First-principles data

Sc2TeO6 in P321 / r2SCAN / electronic contribution to the dielectric constant: 4.06 / frequency of the lowest Γ-point optical mode: 116 1/cm / ω_max(Γ) with LO–TO splitting: 795 1/cm / lowest polar phonon frequency: 142 1/cm / static birefringence: 0.051
TlSb3S5 in P21/c / HSE06 / theoretical bandgap: 2.12 eV
Cd4Se3S in R3m / r2SCAN / total magnetic moment per atom: 0.00 μB/atom
AuScO2 in R-3m / HSE06 / largest principal value of the lattice thermal conductivity tensor at 300 K (HSE06, phonon BTE): 28.74 W/m-K
Zr2CN in R-3m / r2SCAN / superconducting gap variation across the Fermi surface (r2SCAN, SOC-corrected where applicable): 31 % / r2SCAN London penetration depth λL in the clean limit, including any SOC correction: 37 nm / clean-limit coherence length (r2SCAN, with any SOC correction): 354 nm / product λ⟨ω²⟩ of EPC constant and mean square phonon frequency in r2SCAN, with any SOC correction: 1074 meV² / logarithmic average phonon frequency ω_log in r2SCAN, including any spin-orbit correction: 38.2 meV
Sc2ZnN in P63/mmc, (0001) facet / r2SCAN / surface formation energy: 1.43 J m⁻²
inverse spinel MgGa2O4 in Imma / r2SCAN+U / density: 5.35 g/cm^3 / formation energy with respect to competing phases: 6 meV atom⁻¹ [observed: MgGa2O4 (spinel, Fd-3m): density = 5.317 g/cm³ (single crystal, X-ray density)]
Mg3ZnO4 in Pm-3m / ensemble Monte Carlo (on r2SCAN's valleys corrected by HSE06) (remark: still rising where the simulation ends) / maximum of the electron velocity–field curve: 2.63 10⁷ cm/s
NaTl3Th2Te6 in C2/m / AMSET (on r2SCAN's bands) / photodiode electron mobility μn: 3.5 cm2/V·s / hole mobility in the photodiode: 47.7 cm2/V·s
TmCuTe2 in R-3m / r2SCAN (remark: 4f moments left out) / total magnetic moment per atom: 0.00 μB/atom
AuSiP in R3m, gap: own, wavelength: 589, thickness: 500 / r2SCAN with independent particles and r2SCAN+rVV10's gap / variation of the optical absorption onset with polarisation: 0.05 eV / linear absorption coefficient at a wavelength of 589 nm: 18.15 per μm / maximum theoretical power conversion efficiency (PCE) of a solar absorber layer 500 nm thick: 27.0 % / ε∞ (IPA): 12.94
LiCu2Ga4 in P4/mmm / phonons alone in PBEsol, at 300 K / electron mean free path at 300 K: 12.9 nm
Sc2InAl in Fm-3m / r2SCAN / V/N: 20.8 Å^3/atom
Co2Al5 in P63/mmc / r2SCAN / density: 4.45 g/cm^3 / formation energy with respect to competing phases: -17 meV atom⁻¹ / cohesive energy per atom: 4.32 eV per atom / density of states at the Fermi level: 0.12 per eV per atom [observed: density = 4.329 g/cm³ (X-ray)]
Ba3Co(CN)3 in P63/m / HSE06 / theoretical bandgap: 1.18 eV
ZrSb2H in R3m / optB86b-vdW / formation energy from the elements: -0.35 eV per atom